DFT results

a freestanding (110)-oriented ZrO2 thin film 8 cation layers thick, cut from the ferroelectric orthorhombic Pca2_1 phase (polar axis c, with 1 NH3 taken up on each face per 37 Å² cell) was studied in r²SCAN+rVV10 (remark: not checked against measurements), where its effective co-ordination number of cation layer 1, counting inwards from each face and averaging the two equals 5.9, its effective co-ordination number of cation layer 2, counting inwards from each face and averaging the two equals 6.3, its effective co-ordination number of cation layer 3, counting inwards from each face and averaging the two equals 6.8 and its effective co-ordination number of cation layer 4, counting inwards from each face and averaging the two equals 6.7. a freestanding (011)-oriented Hf0.5Zr0.5O2 thin film 8 cation layers thick, cut from the ferroelectric orthorhombic Pca2_1 phase (polar axis c, Hf and Zr in alternate planes, with 1 × (O²⁻ added on the positive face and O²⁻ taken off on the negative face) per 37 Å² cell) was studied in r²SCAN+rVV10 (remark: not checked against measurements; it may have no barrier to the lower form; only metastable), where its effective coordination number in cation layer 1, counted from the positively polarized surface equals 4.4, its effective coordination number in cation layer 2, counted from the positively polarized surface equals 6.0, its effective coordination number in cation layer 3, counted from the positively polarized surface equals 7.1, its effective coordination number in cation layer 4, counted from the positively polarized surface equals 7.1, its effective coordination number in cation layer 5, counted from the positively polarized surface equals 7.0 and its effective coordination number in cation layer 6, counted from the positively polarized surface equals 6.3. a (111)-cut slab of r-phase (R3) HfO2 with 5 cationic layers and vacuum on both sides (indexed on a 5.1 × 5.1 × 5.1 Å cell, at -1.5% biaxial strain, bare, faces named by its polarization as cut) was studied in r²SCAN+rVV10 (remark: not checked against measurements; the film left that phase as it relaxed, and what it became depends on the search), where its effective coordination number in cation layer 1, counted from the positively polarized surface equals 6.6, its effective coordination number in cation layer 2, counted from the positively polarized surface equals 7.3, its effective coordination number in cation layer 3, counted from the positively polarized surface equals 7.1, its effective coordination number in cation layer 4, counted from the positively polarized surface equals 7.3 and its effective coordination number in cation layer 5, counted from the positively polarized surface equals 6.6.